DFT results

LDA predicts that a v<sub>Mo</sub><sup>0</sup> center in α-B<sub>2</sub>Mo (24 atoms per supercell) has a density of states N(E) averaged over approximately E<sub>F</sub> ± 0.4 eV of 0.463 states/eV per atom.

GFN1-xTB (tight binding) gives a Ge<sub>P</sub> center in orthorhombic BP (space group Imm2, #44) (biaxial ε<sub>∥</sub> = -1.2% on (110), doping level 1/16) a calculated maximum gap around the Fermi energy of 1.526 eV and a calculated energy separation between the highest filled and lowest empty states of 0.000 eV. Experiment gives undoped BP (phase not stated) a band gap of 2.1 eV (indirect, approximate).

PBEsol predicts that a v<sub>O</sub><sup>0</sup> center (site 3 of 4) in tetragonal ordered Hf<sub>0.25</sub>Ti<sub>0.75</sub>O<sub>2</sub> (space group P-4m2, #115) (48 atoms per supercell) (remark: doubtful: the moment doesn't fit the electron count, so bands are partly filled on this k-mesh) has a net μ<sub>spin</sub> per cell of 1.333 μ_B and a maximum atom-resolved spin moment of 0.141 μ_B.

revTPSS predicts that Fe substituting for Ru in RuB2 (space group Pmmn) (1 in 8) has a density of states N(E) averaged over approximately E<sub>F</sub> ± 0.4 eV of 0.269 states/eV per atom.

MACE-MPA-0 (machine-learned potential) gives In5P2AsSb2 (space group R3m) a formation enthalpy of -0.15 eV/atom.

r²SCAN+D3(BJ) predicts that cubic SnS<sub>2</sub> (tin sulfide) (space group Fd-3m, #227) has a calculated smallest valence-to-conduction band gap at the same k-point of 1.571 eV. Measurements on SnS2 (CdI2 type (C6), P-3m1) find a smallest direct gap of 2.88 eV (direct transition, optical absorption).

PBE0 predicts that wurtzite AlAs (space group P63mc) has a calculated maximum gap around the Fermi energy of 3.332 eV and a calculated energy separation between the highest filled and lowest empty states of 3.332 eV. In the lab, AlAs (zincblende, F-43m) shows a band gap of 2.13 eV (300 K).

PBE gives a v<sub>Zn</sub><sup>0</sup> center (site 2 of 5) in monoclinic ordered ZnS<sub>0.4</sub>Te<sub>0.6</sub> (space group Cm, #8) (30 atoms per supercell) a calculated maximum gap around the Fermi energy of 0.216 eV and a calculated energy separation between the highest filled and lowest empty states of 0.000 eV.